Q: What does r²SCAN+rVV10 give for the (101) surface of C5H10N7NaO2 (P-1) (ending in H2O over N)?
A: The filled surface states above valence top is 0.26 eV, the empty surface states below conduction bottom is 0.10 eV and the tensile surface stress averaged over directions is 0.2 N/m.